Computed values

Q: What does r2SCAN+rVV10 give for a (001) slab of orthorhombic Pd$_{7}$PtIn$_{2}$Al$_{2}$ (Pmm2)?
A: The surface formation energy is 1.60 J m⁻².

Q: What does r2SCAN give for a (01-12) slab of trigonal RaPb$_{2}$TeSe$_{2}$ (P-3m1)?
A: The surface formation energy is 0.23 J m⁻².

Task: estimate the r2SCAN result for ZrMoSe (P4/nmm).
Answer: shear modulus 43 GPa and elastic modulus 105 GPa

Q: What does r2SCAN give for rhombohedral Ni$_{4}$GaSi$_{7}$ (R3m)?
A: The density ρ is 5.28 g/cm3, the signed distance to the hull of all other phases (positive above) is -1 meV atom⁻¹, the cohesion energy is 4.87 eV atom⁻¹ and the DOS at E$_{F}$ is 0.23 per eV per atom.

Task: estimate the r2SCAN+rVV10 result for CsBiO2 (C2/c).
Answer: K$_{0}$ 27 GPa

Q: What does r2SCAN give for a neutral missing oxygen atom (V$_{\mathrm{O}}$) in tetragonal BiAlO$_{4}$ (P-42$_{1}$m)?
A: The change in total cell magnetization due to one vacancy is 0.00 Bohr magnetons.

Q: What does r2SCANh give for tetragonal NaDyO$_{2}$ (I4$_{1}$/amd) (remark: 4f levels left out)?
A: The calculated band-gap energy is 5.68 eV.

Q: What does r2SCAN give for hexagonal RbHf$_{7}$Nb$_{2}$N$_{10}$ (P-6m2)?
A: The average volume per atom is 12.1 Å3/atom.

Task: estimate the r2SCAN result for trigonal Pd$_{2}$Mo$_{5}$N$_{3}$ (P3m1) (spin-restricted).
Answer: density ρ 10.00 g/cm3, cohesion energy 5.39 eV atom⁻¹ and DOS at E$_{F}$ 0.605 per eV per atom

Task: estimate the r2SCAN+rVV10 result for a (10-13) slab of WZ aluminum arsenide.
Answer: surface formation energy 1.09 J m⁻²

Q: What does HSE06 give for pyrochlore lutetium titanate (Fd-3m)?
A: The ΔH$_{f}$ is -3.45 eV atom⁻¹.

Q: What does r2SCAN give for the (11-22) surface of Nb5N6 (P63/mcm)?
A: The vacuum work function is 4.02 eV.

Q: What does r2SCAN give for a neutral missing iridium atom (V$_{\mathrm{Ir}}$) in monoclinic Ir$_{19}$Al$_{16}$Si$_{26}$ (C2)?
A: The change in total cell magnetization due to one vacancy is 0.00 Bohr magnetons.

Task: estimate the r2SCAN result for orthorhombic NbMo$_{2}$Te$_{5}$I (Pmmn).
Answer: K$_{0}$ 27 GPa

Task: estimate the r2SCAN+rVV10 result for a (0001) slab of rhombohedral Ti$_{5}$Fe$_{2}$Ru$_{8}$Sn$_{2}$Si$_{3}$ (R-3m).
Answer: surface formation energy 2.43 J m⁻²

Q: What does r2SCAN give for orthorhombic LiAgAu$_{2}$Ti$_{2}$O$_{6}$ (Cmcm)?
A: The average volume per atom is 12.2 Å3/atom.

Q: What does r2SCAN+rVV10 give for monoclinic ordered Cs$_{0.5}$Rb$_{0.5}$SnI$_{2}$Br (P2$_{1}$)?
A: The shear modulus is 7 GPa and the elastic modulus is 18 GPa.

Task: estimate the r2SCAN+rVV10 result for LaBi5Sb2S12 (P21/m).
Answer: calculated E$_{g}$ (direct) 1.36 eV

Task: estimate the the study of doping limits (r2SCAN+rVV10, against HSE06's band edges) result for Ac3Sb2N (Pnma).
Answer: p-type pinning energy relative to the VBM -0.13 eV and CBM energy minus n-type Fermi-level pinning energy -1.18 eV

Q: What does an estimate of Ce³⁺'s light (r2SCAN+U ΔSCF and a learned potential's force constants, scaled to measurement) give for rhombohedral LaGdCl$_{6}$ (R3)?
A: The estimated Ce³⁺ 5d→4f emission energy is 3.51 eV.

Q: What does r2SCAN give for Cd2SnSiP4 (I-4)?
A: The density ρ is 4.41 g/cm3, the signed distance to the hull of all other phases (positive above) is 4 meV atom⁻¹ and the cohesion energy is 3.18 eV atom⁻¹.

Q: What does r2SCAN+rVV10 give for the (010) surface of Ag2CdSnSe4 (Pc)?
A: The ionization potential is 5.80 eV.

Q: What does HSE06 give for alpha-gallium orthophosphate?
A: The HSE06 minimum same-k energy spacing from the lowest conduction band to the next near the conduction band minimum (up to 5 eV) is 1.18 eV.

Q: What does r2SCAN give for the (100) surface of TaNb29O31 (P4)?
A: The surface formation energy is 1.67 J m⁻².